Relaxed structures from a DFT study of these cases:
- an O vacancy with added 2 H near the interface of Al2O3 on Ga-terminated GaAs(001)
- an O vacancy near the interface of Al2O3 on Ga-terminated GaAs(001)

They can include metastable forms and reference structures, such as a clean host or a free molecule. Learned potentials proposed many of the starting structures, and made any amorphous part.

A periodic cell (Al56As48Ga56H4O94, charge +4), relaxed in r2SCAN:
258
Lattice="11.3358 0 0 0 11.3358 0 -0.0466 0.1965 31.2178" pbc="T T T"
Ga 8.693 8.687 0.195
Ga 8.229 2.742 0.314
Ga 2.652 8.815 0.256
Ga 0.166 11.267 0.308
Ga 5.76 5.428 0.395
Ga 5.344 0.475 0.493
Ga 3.018 3.027 0.891
As 9.848 4.327 1.423
As 7.044 7.277 1.445
As 1.315 7.173 1.495
As 4.129 10.111 1.705
As 9.926 10.093 1.733
As 1.389 1.493 1.774
As 7.002 1.479 1.904
As 4.427 4.452 2.114
Ga 8.467 5.803 2.912
Ga 11.267 3.021 2.999
Ga 0.002 8.584 3.046
Ga 5.636 8.657 2.983
Ga 2.727 5.899 3.085
Ga 2.791 0.143 3.216
Ga 8.497 0.078 3.203
Ga 5.776 2.97 3.412
As 9.863 7.198 4.434
As 9.88 1.628 4.492
As 1.342 4.414 4.466
As 4.192 7.315 4.465
As 1.347 10.043 4.532
As 7.017 10.014 4.517
As 4.207 1.559 4.624
As 7.18 4.506 4.592
Ga 11.283 0.184 5.891
Ga 2.76 3.032 5.931
Ga 11.277 5.827 5.889
Ga 5.614 5.89 5.88
Ga 8.461 8.617 5.89
Ga 2.809 8.7 5.932
Ga 5.645 0.136 5.963
Ga 8.528 3.032 5.969
As 1.342 1.606 7.339
As 7.051 1.618 7.333
As 4.194 4.477 7.306
As 1.366 7.27 7.301
As 7.015 7.272 7.348
As 9.85 10.106 7.292
As 9.9 4.445 7.389
As 4.205 10.105 7.38
Ga 2.781 0.218 8.736
Ga 8.461 0.197 8.722
Ga 5.608 3.054 8.701
Ga 2.785 5.891 8.722
Ga 8.429 5.855 8.739
Ga 11.286 8.708 8.682
Ga 11.289 3.017 8.776
Ga 5.624 8.703 8.769
As 4.178 1.674 10.139
As 1.36 4.488 10.142
As 9.857 7.309 10.109
As 1.35 10.125 10.135
As 9.844 1.606 10.198
As 6.993 4.463 10.174
As 4.171 7.318 10.191
As 7.048 10.142 10.166
Ga 5.609 0.256 11.497
Ga 2.758 3.097 11.539
Ga 11.259 5.906 11.506
Ga 8.479 8.714 11.534
Ga 11.297 0.188 11.561
Ga 8.406 3.048 11.569
Ga 5.592 5.91 11.575
Ga 2.74 8.748 11.582
As 9.855 4.513 12.94
As 4.17 10.237 12.94
As 6.961 1.641 12.999
As 1.335 1.681 12.951
As 4.098 4.557 12.998
As 1.27 7.322 13.011
As 7.062 7.335 12.979
As 9.928 10.053 13.018
Ga 8.503 0.197 14.249
Ga 5.515 3.141 14.326
Ga 11.238 3.089 14.328
Ga 5.598 8.799 14.258
Ga 2.786 0.351 14.351
Ga 8.487 5.913 14.379
Ga 2.659 5.969 14.43
Ga 11.295 8.676 14.563
As 9.755 1.677 15.687
As 6.969 4.536 15.686
As 4.163 7.465 15.731
As 7.044 10.226 15.73
As 1.462 10.243 15.819
As 4.059 1.886 15.864
As 1.21 4.492 15.888
As 9.82 7.137 16.167
Ga 5.748 0.587 16.919
Ga 7.823 8.277 16.926
Ga 11.288 0.382 16.986
Ga 8.115 2.902 17.026
Ga 5.531 5.944 16.997
Ga 3.354 9.349 17.067
Ga 2.442 3.065 17.413
Ga 10.754 5.097 17.445
O 1.278 1.629 17.901
O 4.691 10.548 17.884
O 6.79 1.856 17.98
H 4.758 5.076 18.034
O 6.541 7.339 17.959
O 9.346 3.898 18.054
O 10.313 10.823 18.253
H 2.666 7.719 18.825
O 2.881 8.659 18.796
O 2.868 3.937 19.088
O 0.096 4.672 19.164
Al 1.142 1.078 19.536
Al 5.272 10.535 19.519
O 1.343 10.652 19.51
Al 11.001 9.981 19.569
Al 9.969 3.513 19.683
Al 6.206 7.386 19.707
Al 6.747 2.085 19.814
O 6.417 3.95 19.952
O 6.576 0.245 20.106
Al 4.489 4.035 20.133
O 10.722 8.269 20.075
O 6.184 9.121 20.135
O 11.066 2.054 20.179
O 8.567 2.191 20.217
Al 1.569 4.791 20.212
O 4.975 6.22 20.305
O 7.76 6.732 20.329
Al 2.666 9.621 20.343
O 4.804 2.264 20.547
O 1.783 6.605 20.555
O 3.893 10.905 20.558
Al 9.218 7.61 20.835
O 9.239 4.643 20.907
Al 7.495 5.02 20.861
O 2.075 1.536 20.957
Al 9.72 1.159 21.123
O 10.47 10.825 21.059
Al 3.493 6.627 21.247
O 3.801 8.422 21.243
Al 7.207 10.305 21.215
Al 3.758 1.144 21.438
O 3.191 4.688 21.377
Al 0.598 7.6 21.473
O 8.51 9.056 21.55
O 1.394 9.266 21.561
O 0.462 4.197 21.666
H 0.752 9.983 21.692
Al 0.878 2.455 21.945
O 8.421 0.219 22.123
O 10.273 6.84 22.065
Al 10.234 4.879 22.418
O 6.874 5.064 22.52
Al 4.937 8.987 22.522
Al 9.545 10.156 22.504
O 10.732 1.641 22.64
O 6.233 10.225 22.697
O 6.119 7.689 22.988
O 2.167 2.818 23.125
O 3.594 6.521 23.073
O 4.04 0.655 23.156
O 1.086 7.421 23.224
O 6.653 1.977 23.262
O 9.085 3.628 23.317
Al 2.97 4.466 23.264
Al 5.467 6.005 23.38
Al 7.308 3.643 23.543
O 4.688 4.325 23.638
O 10.8 9.601 23.571
Al 7.582 0.361 23.734
O 3.724 9.228 23.775
O 10.768 5.485 24.032
Al 10.769 7.259 23.977
Al 9.908 2.272 24.08
Al 2.62 7.767 24.092
Al 7.282 8.581 24.07
O 8.391 10.031 24.128
Al 5.257 1.392 24.227
O 1.59 0.584 24.342
Al 3.091 10.818 24.416
O 8.885 7.667 24.574
Al 0.487 10.607 24.639
O 8.774 1.206 24.841
Al 1.625 2.575 24.805
O 2.037 4.477 24.855
O 6.465 0.317 25.147
O 11.198 2.893 25.07
O 5.433 6.197 25.109
O 1.783 9.53 25.132
O 6.919 4.099 25.167
O 4.698 2.521 25.416
Al 5.133 4.322 25.425
Al 9.61 9.275 25.403
Al 11.016 4.625 25.526
O 6.275 8.862 25.57
O 11.034 7.921 25.68
O 2.365 7.073 25.75
O 4.083 11.374 25.793
O 10.617 10.706 25.882
O 9.484 5.074 26.343
Al 5.984 7.254 26.368
Al 1.321 8.35 26.427
Al 5.712 10.42 26.355
Al 7.845 1.066 26.471
O 2.095 2.201 26.491
Al 2.331 5.383 26.514
Al 9.104 7.022 26.549
Al 3.783 1.665 26.612
Al 7.713 4.514 26.749
O 3.94 4.663 26.654
O 7.467 6.447 26.802
O 0.604 5.078 26.944
O 8.01 2.704 27.025
O 8.928 8.845 26.983
O 4.755 7.191 27.606
Al 10.557 11.011 27.622
O 6.736 11.398 27.569
O 9.102 0.613 27.847
O 6.148 4.49 27.768
O 4.82 9.794 27.787
Al 0.892 2.226 27.877
O 2.137 8.967 27.866
O 0.725 0.481 28.069
O 10.698 3.063 28.087
O 9.967 6.862 28.088
O 4.444 1.603 28.206
Al 10.413 5.104 28.192
Al 4.54 5.477 28.195
O 2.726 5.616 28.443
Al 3.804 8.453 28.419
Al 9.036 2.583 28.478
O 11.057 9.592 28.496
O 8.627 4.451 28.741
Al 9.676 8.498 28.815
Al 4.842 11.225 28.8
Al 1.472 10.317 28.973
O 1.966 2.875 29.116
Al 7.724 11.396 29.24
Al 6.925 4.752 29.324
O 3.062 11.29 29.316
Al 3.23 1.724 29.542
Al 1.778 4.694 29.599
O 0.096 5.274 29.681
O 8.462 9.772 29.678
O 5.443 5.724 29.77
O 8.278 1.806 29.909
O 3.638 8.462 30.107
O 6.053 11.374 30.075
H 10.796 0.893 30.338
O 9.828 7.716 30.521
O 1.217 10.121 30.734
O 4.077 2.012 31.028
O 6.994 4.257 30.989
O 2.359 4.625 31.173
Ga 10.896 6.275 31.208

A periodic cell (Al56As48Ga56H4O94, charge +4), relaxed in r2SCAN:
258
Lattice="11.3358 0 0 0 11.3358 0 -0.0466 0.1965 31.2178" pbc="T T T"
Ga 8.704 8.726 0.193
Ga 8.242 2.786 0.309
Ga 2.671 8.841 0.281
Ga 0.182 11.291 0.322
Ga 5.778 5.461 0.378
Ga 5.36 0.524 0.521
Ga 3.022 3.074 0.908
As 9.862 4.364 1.421
As 7.054 7.312 1.441
As 1.321 7.199 1.498
As 9.935 10.123 1.741
As 4.143 10.152 1.721
As 1.401 1.527 1.783
As 7.024 1.529 1.914
As 4.447 4.498 2.111
Ga 8.479 5.839 2.908
Ga 11.277 3.055 3
Ga 0.016 8.615 3.048
Ga 5.65 8.69 2.984
Ga 2.74 5.936 3.086
Ga 8.512 0.116 3.206
Ga 2.804 0.181 3.228
Ga 5.789 3.014 3.415
As 9.876 7.23 4.435
As 9.895 1.662 4.497
As 1.359 4.446 4.466
As 4.206 7.349 4.467
As 7.032 10.048 4.517
As 1.361 10.075 4.538
As 4.225 1.599 4.628
As 7.196 4.545 4.596
Ga 11.298 0.218 5.893
Ga 2.776 3.067 5.932
Ga 5.628 5.926 5.882
Ga 11.293 5.86 5.886
Ga 2.825 8.733 5.935
Ga 8.477 8.65 5.888
Ga 5.662 0.171 5.961
Ga 8.542 3.066 5.97
As 1.36 1.639 7.339
As 7.068 1.648 7.336
As 4.211 4.51 7.308
As 1.384 7.298 7.303
As 7.031 7.307 7.348
As 9.866 10.137 7.293
As 9.918 4.476 7.388
As 4.224 10.142 7.379
Ga 8.478 0.226 8.724
Ga 2.8 0.252 8.734
Ga 5.625 3.086 8.699
Ga 2.801 5.917 8.726
Ga 8.447 5.887 8.733
Ga 11.304 8.738 8.679
Ga 11.308 3.05 8.775
Ga 5.643 8.74 8.766
As 4.194 1.709 10.139
As 9.876 7.336 10.105
As 1.37 10.155 10.129
As 9.869 1.634 10.194
As 1.377 4.512 10.152
As 7.015 4.493 10.17
As 4.189 7.354 10.183
As 7.067 10.172 10.173
Ga 5.625 0.293 11.495
Ga 11.274 5.938 11.508
Ga 8.504 8.738 11.533
Ga -0.013 0.216 11.556
Ga 2.773 3.118 11.552
Ga 8.432 3.075 11.559
Ga 5.614 5.947 11.56
Ga 2.759 8.779 11.575
As 9.88 4.533 12.944
As 4.188 10.264 12.93
As 1.361 1.683 12.97
As 6.988 1.677 12.99
As 4.112 4.609 12.981
As 1.282 7.361 13.011
As 7.087 7.358 12.976
As 9.96 10.075 13.013
Ga 8.525 0.213 14.227
Ga 5.617 8.828 14.24
Ga 11.264 3.106 14.329
Ga 5.539 3.197 14.288
Ga 2.806 0.337 14.378
Ga 8.485 5.909 14.374
Ga 2.684 6.024 14.425
Ga -0.016 8.71 14.578
As 9.76 1.69 15.684
As 6.96 4.573 15.707
As 4.158 7.551 15.716
As 7.066 10.255 15.707
As 4.126 1.907 15.798
As 1.261 4.504 15.887
As 1.494 10.228 15.906
As 9.827 7.126 16.191
Ga 5.802 0.638 16.919
Ga 7.793 8.29 16.9
Ga 0.068 0.518 16.971
Ga 8.094 2.906 17.023
Ga 5.493 6.018 16.974
Ga 3.449 9.413 17.187
Ga 2.536 3.029 17.352
Ga 10.77 4.985 17.443
O 1.32 1.718 17.904
O 4.728 10.787 17.864
O 6.819 1.849 17.993
H 4.739 5.177 18.034
O 6.492 7.439 17.974
O 9.319 3.864 18.073
H 9.994 8.092 18.507
O 10.775 11.303 18.616
O 3.628 8.91 18.953
O 2.939 3.816 19.075
O 0.107 4.528 19.158
O 9.837 8.554 19.351
Al 0.983 1.017 19.483
Al 5.019 10.282 19.512
H 1.729 6.853 19.631
O 1.568 10.705 19.619
Al 9.895 3.425 19.704
Al 6.102 7.341 19.71
Al 11.19 9.962 19.715
Al 6.708 1.914 19.828
O 6.339 3.812 20.02
O 6.465 11.395 20.046
O 8.522 2.068 20.219
Al 4.465 3.808 20.183
Al 1.583 4.444 20.184
O 11.025 2.071 20.283
O 7.655 6.647 20.281
Al 2.572 9.417 20.281
O 4.971 6.156 20.355
O 1.785 6.307 20.434
O 0.889 8.629 20.432
O 5.964 8.985 20.406
O 4.762 2.058 20.565
Al 9.048 7.618 20.7
O 2.026 1.548 20.933
O 9.16 4.557 20.904
Al 7.411 4.957 20.854
O 3.922 10.617 20.96
Al 9.699 1.068 21.143
O 10.444 10.728 21.134
Al 7.139 10.265 21.235
Al 3.528 6.433 21.289
O 3.196 4.543 21.394
O 3.384 8.203 21.382
Al 3.664 1.015 21.494
Al 0.663 7.365 21.554
O 8.432 8.989 21.607
O 0.465 4.163 21.687
O 10.324 6.816 21.663
Al 0.831 2.383 21.985
O 8.372 0.159 22.131
Al 4.739 9.107 22.236
Al 10.215 4.896 22.364
O 6.858 5.087 22.531
Al 9.511 10.074 22.543
O 10.682 1.585 22.69
O 6.191 10.192 22.764
O 5.889 7.735 22.938
O 3.508 6.363 23.11
O 4.016 0.711 23.243
O 2.132 2.792 23.163
O 1.117 7.555 23.208
O 6.681 2.015 23.263
O 9.109 3.678 23.34
Al 2.98 4.412 23.33
Al 5.455 6.01 23.399
Al 7.328 3.687 23.555
O 10.764 9.519 23.647
O 4.71 4.282 23.691
O 3.675 9.288 23.685
Al 7.597 0.416 23.755
O 10.809 5.624 23.923
Al 6.88 8.891 23.919
Al 9.899 2.301 24.103
Al 2.706 7.768 24.066
O 8.321 10.018 24.146
Al 5.272 1.47 24.236
Al 10.836 7.414 24.151
O 1.542 0.593 24.373
Al 3.082 10.848 24.46
O 9.067 7.656 24.678
Al 0.465 10.586 24.678
Al 1.584 2.538 24.831
O 8.772 1.228 24.861
O 1.982 4.491 24.87
O 6.446 0.347 25.141
O 11.184 2.947 25.067
O 5.431 6.215 25.12
O 6.955 4.136 25.174
O 1.822 9.595 25.193
Al 11.074 4.711 25.441
Al 9.512 9.309 25.427
O 4.756 2.533 25.497
Al 5.179 4.336 25.488
O 6.172 8.928 25.571
O 2.446 7.106 25.728
O 11.176 7.962 25.814
O 10.562 10.73 25.884
O 4.058 11.382 25.864
O 9.523 5.107 26.292
Al 6 7.29 26.359
Al 5.678 10.486 26.402
Al 7.852 1.097 26.49
O 2.099 2.219 26.509
Al 2.334 5.415 26.512
Al 9.115 7.044 26.524
Al 1.435 8.385 26.466
Al 3.787 1.685 26.651
Al 7.76 4.553 26.747
O 3.927 4.685 26.654
O 7.477 6.476 26.794
O 0.607 5.14 26.919
O 8.026 2.735 27.02
O 8.911 8.879 27.026
O 4.776 7.226 27.613
Al 10.553 11.024 27.63
O 6.752 11.441 27.573
O 6.144 4.519 27.728
O 9.114 0.651 27.866
Al 0.894 2.245 27.895
O 2.188 8.989 27.931
O 4.848 9.832 27.859
O 0.726 0.499 28.07
O 10.713 3.101 28.092
O 9.947 6.879 28.085
Al 10.438 5.14 28.151
Al 4.538 5.51 28.183
O 4.438 1.626 28.251
O 2.727 5.657 28.443
Al 9.051 2.616 28.474
Al 3.853 8.476 28.478
O 11.064 9.62 28.523
O 8.621 4.488 28.693
Al 9.675 8.517 28.805
Al 4.818 11.255 28.87
Al 1.464 10.339 28.999
O 1.965 2.909 29.13
Al 7.729 11.435 29.25
Al 6.924 4.775 29.292
O 3.046 11.327 29.37
Al 3.222 1.762 29.58
Al 1.781 4.731 29.602
O 0.1 5.308 29.665
O 8.464 9.813 29.692
O 5.442 5.735 29.754
O 8.29 1.853 29.913
O 6.065 11.421 30.101
O 3.699 8.476 30.167
H 10.826 0.918 30.345
O 9.83 7.748 30.52
O 1.223 10.129 30.761
O 7.016 4.3 30.966
O 4.085 2.054 31.054
O 2.359 4.662 31.178
Ga 10.899 6.308 31.191

A periodic cell (Al56As48Ga56H4O94, charge +4), relaxed in r2SCAN:
258
Lattice="11.3358 0 0 0 11.3358 0 -0.0466 0.1965 31.2178" pbc="T T T"
Ga 8.698 8.701 0.187
Ga 8.238 2.765 0.31
Ga 2.667 8.82 0.262
Ga 0.173 11.269 0.307
Ga 5.771 5.431 0.372
Ga 5.351 0.492 0.509
Ga 3.011 3.041 0.903
As 9.853 4.345 1.417
As 7.04 7.287 1.433
As 1.312 7.183 1.49
As 4.13 10.125 1.714
As 9.924 10.103 1.733
As 1.381 1.503 1.777
As 7.009 1.505 1.905
As 4.434 4.47 2.104
Ga 8.461 5.815 2.905
Ga 11.258 3.029 3.001
Ga -0.004 8.59 3.044
Ga 5.629 8.661 2.982
Ga 2.723 5.907 3.078
Ga 8.491 0.089 3.201
Ga 2.783 0.152 3.22
Ga 5.769 2.984 3.412
As 9.852 7.207 4.432
As 9.869 1.637 4.496
As 1.336 4.423 4.463
As 4.18 7.32 4.466
As 7.007 10.023 4.513
As 1.336 10.051 4.533
As 4.198 1.572 4.623
As 7.172 4.519 4.592
Ga 11.267 0.188 5.893
Ga 2.746 3.038 5.931
Ga 11.263 5.832 5.887
Ga 5.599 5.892 5.883
Ga 8.444 8.621 5.888
Ga 2.79 8.702 5.933
Ga 5.628 0.141 5.962
Ga 8.51 3.037 5.971
As 1.325 1.611 7.337
As 7.031 1.621 7.337
As 4.176 4.481 7.312
As 1.34 7.276 7.308
As 6.996 7.278 7.349
As 9.828 10.109 7.294
As 9.882 4.451 7.388
As 4.185 10.107 7.377
Ga 2.752 0.212 8.733
Ga 8.435 0.194 8.726
Ga 5.582 3.05 8.71
Ga 2.763 5.896 8.724
Ga 8.407 5.856 8.739
Ga 11.247 8.704 8.694
Ga 11.268 3.019 8.772
Ga 5.599 8.704 8.77
As 4.15 1.652 10.14
As 1.331 4.492 10.138
As 9.813 7.311 10.131
As 1.311 10.127 10.139
As 9.822 1.606 10.195
As 6.968 4.468 10.175
As 4.14 7.33 10.195
As 7.022 10.138 10.173
Ga 5.574 0.232 11.511
Ga 2.727 3.084 11.517
Ga 11.234 5.911 11.511
Ga 11.256 0.181 11.572
Ga 8.382 3.043 11.559
Ga 5.565 5.919 11.573
Ga 8.418 8.702 11.57
Ga 2.695 8.756 11.589
As 1.298 1.681 12.948
As 4.07 4.538 12.949
As 9.825 4.51 12.938
As 6.946 1.627 12.985
As 1.26 7.302 13.022
As 6.973 7.358 13.036
As 4.142 10.206 12.966
As 9.881 10.047 13.052
Ga 8.405 0.149 14.287
Ga 2.796 0.382 14.326
Ga 11.195 3.08 14.332
Ga 5.524 3.167 14.266
Ga 8.415 5.888 14.35
Ga 2.716 5.973 14.422
Ga 5.394 8.692 14.401
Ga 11.218 8.603 14.562
As 9.651 1.686 15.689
As 6.905 4.563 15.695
As 4.066 1.944 15.806
As 6.888 10.236 15.776
As 1.381 10.314 15.784
As 1.185 4.504 15.852
As 3.888 7.484 15.894
As 9.759 7.132 16.177
Ga -0.001 0.578 16.934
Ga 7.714 8.271 16.87
Ga 5.698 0.69 16.988
Ga 8.057 2.951 17.035
Ga 5.379 5.958 16.956
Ga 2.471 3.11 17.361
Ga 10.744 5.051 17.425
Ga 2.855 10.202 17.655
O 1.327 1.711 17.859
O 6.471 7.361 17.926
O 6.787 1.882 18.03
O 9.309 3.905 18.063
H 4.81 5.005 18.063
O 4.547 10.992 18.128
H 3.404 7.89 18.368
H 10.074 8.119 18.486
O 10.881 11.299 18.643
O 3.323 8.749 18.808
O 2.861 3.848 19.102
O 0.071 4.659 19.152
O 1.808 10.655 19.283
Al 0.998 1.009 19.435
O 10.058 8.505 19.383
Al 9.933 3.518 19.695
Al 6.185 7.42 19.673
Al 11.254 9.947 19.735
Al 5.228 10.591 19.674
Al 6.781 2.032 19.862
O 6.345 3.849 20.06
O 6.615 0.222 20.184
O 11.071 2.135 20.23
O 8.581 2.172 20.225
Al 4.439 3.802 20.161
Al 1.559 4.681 20.173
O 6.137 9.127 20.218
O 5.036 6.275 20.318
O 7.725 6.726 20.28
Al 2.686 9.42 20.388
O 4.721 2.071 20.561
O 1.865 6.398 20.571
Al 9.153 7.634 20.722
O 1.001 8.922 20.755
O 1.971 1.371 20.948
O 9.187 4.658 20.899
Al 7.421 5.033 20.856
O 3.938 10.691 20.894
Al 9.749 1.146 21.124
O 10.524 10.823 21.095
Al 3.557 6.472 21.251
Al 7.253 10.284 21.273
O 3.323 4.563 21.4
O 3.632 8.277 21.398
Al 3.643 1.044 21.531
Al 0.804 7.396 21.539
O 8.559 9.034 21.604
O 0.481 4.189 21.672
O 10.416 6.915 21.752
Al 0.863 2.414 21.917
O 8.457 0.203 22.134
Al 10.248 4.914 22.364
O 6.892 5.096 22.535
Al 4.899 9.009 22.477
Al 9.622 10.153 22.525
O 10.728 1.626 22.663
O 6.306 10.142 22.779
O 6.067 7.69 22.996
O 2.198 2.782 23.089
O 3.601 6.393 23.105
O 1.182 7.546 23.237
O 4.059 0.664 23.252
O 6.707 2.001 23.258
O 9.131 3.685 23.312
Al 3.056 4.412 23.278
Al 5.498 5.992 23.419
Al 7.347 3.679 23.544
O 10.838 9.524 23.619
O 4.766 4.272 23.705
Al 7.65 0.413 23.761
O 3.739 9.232 23.805
O 10.783 5.657 23.928
Al 10.826 7.458 24.003
Al 7.228 8.707 24
Al 9.933 2.321 24.08
Al 2.739 7.709 24.104
Al 5.311 1.442 24.242
O 8.441 10.097 24.152
O 1.597 0.598 24.358
Al 3.113 10.823 24.497
O 8.923 7.743 24.561
Al 0.509 10.612 24.667
Al 1.636 2.567 24.781
O 2.048 4.482 24.82
O 8.806 1.273 24.864
O 11.229 2.977 25.024
O 5.447 6.205 25.144
O 6.502 0.344 25.153
O 6.992 4.139 25.167
O 1.816 9.598 25.225
Al 11.072 4.73 25.423
Al 9.582 9.33 25.431
O 4.801 2.52 25.495
Al 5.212 4.325 25.502
O 6.294 8.903 25.57
O 11.076 7.955 25.731
O 2.405 7.086 25.756
O 10.612 10.75 25.879
O 4.106 11.379 25.867
O 9.536 5.124 26.283
Al 6.027 7.288 26.369
Al 5.736 10.45 26.379
Al 7.859 1.103 26.483
O 2.123 2.224 26.475
Al 2.351 5.389 26.501
Al 9.149 7.057 26.524
Al 1.37 8.368 26.457
Al 3.813 1.688 26.642
Al 7.782 4.557 26.742
O 3.939 4.656 26.657
O 7.514 6.483 26.797
O 0.623 5.124 26.892
O 8.031 2.738 27.031
O 8.939 8.878 27.006
O 4.784 7.213 27.605
Al 10.579 11.041 27.626
O 6.756 11.439 27.584
O 6.162 4.529 27.708
O 4.872 9.806 27.829
O 9.126 0.646 27.854
Al 0.918 2.25 27.863
O 2.177 8.966 27.908
O 0.752 0.505 28.064
O 10.727 3.095 28.069
Al 10.457 5.134 28.143
O 10 6.888 28.071
O 4.46 1.632 28.242
Al 4.542 5.501 28.177
O 2.732 5.637 28.436
Al 9.067 2.612 28.471
Al 3.85 8.468 28.452
O 11.081 9.617 28.492
O 8.64 4.493 28.687
Al 9.695 8.519 28.806
Al 4.864 11.251 28.821
Al 1.492 10.332 28.977
O 1.983 2.894 29.112
Al 7.745 11.428 29.249
Al 6.933 4.765 29.282
O 3.08 11.302 29.328
Al 3.235 1.737 29.562
Al 1.793 4.712 29.597
O 0.111 5.291 29.657
O 5.444 5.713 29.746
O 8.482 9.802 29.681
O 8.306 1.843 29.907
O 3.685 8.454 30.141
O 6.077 11.405 30.093
H 10.809 0.888 30.329
O 9.833 7.732 30.51
O 1.233 10.127 30.737
O 7.016 4.276 30.952
O 4.073 2.022 31.051
O 2.352 4.637 31.178
Ga 10.901 6.286 31.186
